DFT results

a t-ZrO2 (101) slab in vacuum (P42/nmc, 2 cation layers) (hkl in the 3.6 × 3.6 × 5.2 Å cell setting, O → 2 F substitution at a coverage of 4 per 45 Å² on each surface) was studied in r2SCAN+rVV10 (remark: not checked against measurements; the film left that phase as it relaxed, and what it became depends on the search; the phase may yet survive in DFT), where its mean cation Bader charge Q_B in cation layer 1 from the surface, averaged over the upper and lower faces equals 2.77 e.

An interstitial S atom in Pd (palladium) in Fm-3m, No. 225 (lowest-energy site, S coordinated by 6 Pd, relative to gas-phase S2) was studied in r2SCAN meta-GGA (remark: not checked against measurements; run without spin, though r2SCAN would give the crystal moments), where its solution energy without ZPE correction equals -0.48 eV and its solution energy E_sol including zero-point energy equals -0.43 eV.

Within DD-RSH-CAM, Ti at the Li position in trigonal lithium niobate is found to have a shortest Ti–O bond length, q = 0 of 1.92 Å and a Δr(Ti) from the lattice site, q = 0 of 0.15 Å.

Within HSE06 on r2SCAN geometries, an O atom (neighbours Ga at 1.84 Å (which has 3 O), Zn at 2.07 Å (4 O), Zn at 2.12 Å (4 O), In at 2.18 Å (6 O); 2.47 Å from the defect) at an O vacancy (charge +1; the missing O was bonded to 2 In, 1 Ga and 1 Zn; nearest metals Ga at 1.7 Å, Zn at 2.0 Å, In at 2.5 Å, In at 2.9 Å and Ga at 3.2 Å) in low-density a-InGaZnO4 (ρ = 5.53 g/cm³) (remark: not checked against measurements; a learned potential made the glass; this form is never the stable one in HSE06) is found to have a contact hyperfine parameter for O-17 of -41.4 MHz, a ¹⁷O hyperfine principal value (smallest in magnitude) of -30.4 MHz, a principal value of A(¹⁷O) with the second-largest magnitude of -30.9 MHz and a principal value of A(¹⁷O) with the largest magnitude of -62.9 MHz.

Within r2SCAN meta-GGA, an In atom (bonded to 5 O; to 6 O without the defect; 2.61 Å from the defect) at an O vacancy (charge 0; the missing O was bonded to 3 In and 1 Zn; nearest metals In at 1.8 Å, Zn at 2.4 Å, In at 2.6 Å, In at 2.7 Å and In at 3.0 Å) in amorphous In-Zn oxide (In:Zn = 5:1) (remark: not checked against measurements; a learned potential made the glass; it may ionize in a larger cell; with the core hole its sign may differ) is found to have an In 1s binding energy shift without final-state effects, relative to the In average in the defect-free film of 0.15 eV and an initial-state indium 1s core-electron binding energy minus that of the same atom without the defect of 0.13 eV.

Within harmonic transition-state theory on r2SCAN+rVV10//rev-vdW-DF2, the reaction AlH(EtCp)* → Al(EtCp)* + H* on Al/Co-terminated CoAl(110) (remark: the same calculation in rev-vdW-DF2 missed its lab check on barriers; the slab's lower magnetic state isn't used) is found to have a log10 k_fwd (s⁻¹) at 200 °C of 12.8, a log10 k_fwd (s⁻¹) at 300 °C of 12.9, a log10 k_fwd (s⁻¹) at 400 °C of 12.9 and a log10 k_b (s⁻¹ per site, unit coverages) at 300 °C of 7.5.

Within r2SCAN-D4/SMD//B3LYP-D4, the oxidation of the Ge–H bond in the germanium cluster model GeH(GeH3)2-H by HO2⁻ in water (no further explicit waters, etchant at 1 mol/L, one-step oxidation) (remark: this method missed its lab check; the change with temperature is unreliable; B3LYP-D4 and ωB97M-V disagree, so the saddle may be misplaced; with so few waters the separated reactants lie too high, so the etchant seems too reactive; ωB97M-V's barriers for Ge and SiGe are far above those from measured etch rates) is found to have a log10 of the reaction rate per bond in 1/s from the Eyring equation at 80 °C with 1 M etchant of 4.2.

Within r2SCAN meta-GGA, an O atom (bonded to 2 In, 1 Ga and 1 Zn at 1.94 to 2.23 Å) in amorphous mixed oxide of indium, gallium and zinc in the atomic proportions 2:2:1 (pristine, quenched model 2) (remark: such values missed their lab check; a learned potential made the glass) is found to have a ¹⁷O quadrupole coupling constant (C_Q) of -1.78 MHz and an electric field gradient asymmetry parameter of 0.87.